Task: estimate the r2SCAN+rVV10 result for KAgGe2H6 [Pm].
Answer: atomic volume 16.4 Å3/atom

Q: What does HSE give for Zn₂TlCsP₂ [P-3m1, trigonal]?
A: The atomic volume is 26.4 Å3/atom.

Q: What does rVV10 give for NiCo₄RhRu₂ [P4/mmm, tetragonal]?
A: The net spin moment is 0.65 Bohr magnetons per atom.

Q: What does SevenNet-0 (machine-learned potential) give for Ta₄BaC₆ [P4/mmm, tetragonal]?
A: The compression modulus is 180 GPa.

Task: estimate the SCAN result for NbCo [P2/m].
Answer: density of states within about 0.2 eV of the Fermi energy 1.032 states/eV per atom

Q: What does HSE give for Hf4NiAs [P4/mcc]?
A: The ΔEf is -0.58 eV per atom.

Task: estimate the GGA-PBEsol result for Ag₂I₄BrCl [Pm, monoclinic].
Answer: ΔEf -0.37 eV per atom

Q: What does r²SCAN give for LaNiRhSn2 [P4/nmm]?
A: The density of states within about 0.2 eV of the Fermi energy is 0.480 states/eV per atom.

Task: estimate the GGA-PBEsol result for Ir₂Au₃PtFe₂ [Pmmm, orthorhombic] ((010) plane strained biaxially by -0.8%).
Answer: atomic volume 14.7 Å3/atom

Q: What does HSE06+D3 give for C6H3F3 [C2/c] (remark: doubtful)?
A: The hole effective mass mh* harmonically averaged over directions is 5.047 m₀.

Task: estimate the DFT-LDA result for Cu2Sb2O2SSe [P4mm].
Answer: atomic volume 15.3 Å3/atom

Q: What does GGA-PBEsol give for MgLa2Cu3Al4 [P-4m2] (remark: without LO-TO splitting)?
A: The highest phonon wavenumber at q = 0 (without LO–TO splitting) is 328 cm-1.

Q: What does r²SCAN give for MnCuO₂ [P-1, triclinic] (+1% uniaxial deformation along [100])?
A: The maximum distance from Cu to its first-shell neighbors is 1.831 angstrom and the strain averaged over the two transverse directions is -0.263 %.

Q: What does HSE give for β-lead monoxide [Pbcm, orthorhombic] (+1% uniaxial deformation along [010])?
A: The calculated band gap is 2.97 eV.
Measurements on unstrained PbO (massicot, Pbcm) find a band gap of 2.8 eV.

Q: What does r²SCAN give for Sn₆AuCu₃ [R-3m, rhombohedral] (-2% uniaxial deformation along [0001])?
A: The density of states within about 0.2 eV of the Fermi energy is 0.377 states/eV per atom, the strain energy Es is 2.330 meV per atom and the applied uniaxial stress (σ > 0 for tension) is -1.679 GPa.

Task: estimate the HSE06+D3 result for C₂₀H₂₈Br₂O₄ [P2₁/c, monoclinic] (at 2 GPa).
Answer: maximum distance from Br to its first-shell neighbors 1.868 angstrom and relative volume change -11.98 %